{"formula": "B4CO4", "sg": "I-4", "xc": "GGA-PBEsol", "average volume per atom [Å³/atom]": 6.7}
{"formula": "intermetallic LiYAuTl", "sg": "F4̄3m, cubic", "xc": "MS-B86bl", "average volume per atom [Å³/atom]": 20.2}
{"formula": "RbMgAgTe2", "sg": "I-4m2", "xc": "GGA-PBEsol", "average volume per atom [Å³/atom]": 30.8}
{"formula": "BaCdTiSe4", "sg": "P4/nbm", "xc": "GGA-PBEsol", "average volume per atom [Å³/atom]": 30.4}
{"formula": "AlGa₃NP₃", "sg": "Amm2, orthorhombic", "xc": "PET-OMAD-S (machine-learned potential)", "average volume per atom [Å³/atom]": 17.5}
{"formula": "TiTa2SiC4", "sg": "P3m1", "xc": "r²SCAN", "average volume per atom [Å³/atom]": 12.9}
{"formula": "ordered Cs₁.₅Li₁.₅As", "sg": "R3̄m, rhombohedral", "xc": "r2SCAN+D3(BJ)-ATM", "average volume per atom [Å³/atom]": 33.4}
{"formula": "Al₄As₃N", "sg": "Amm2, orthorhombic", "xc": "HSE", "average volume per atom [Å³/atom]": 19.2}
{"formula": "ordered Hf₀.₅Ti₀.₅Ni₃", "sg": "Cmmm, orthorhombic", "xc": "HISS", "average volume per atom [Å³/atom]": 11.9}
{"formula": "ordered CaZn₀.₅Hg₀.₅As", "sg": "Cm, monoclinic", "xc": "PET-MAD-S 1.6+D3(BJ) (machine-learned potential)", "average volume per atom [Å³/atom]": 23.7}
{"formula": "FNa₂O₂Rh", "sg": "P3̄m1, trigonal", "xc": "HSE", "average volume per atom [Å³/atom]": 11.1}
{"formula": "CaTi2Ir2", "sg": "I4/mmm", "case": "at 7.5 GPa", "xc": "r2SCAN+SOC", "average volume per atom [Å³/atom]": 18.4}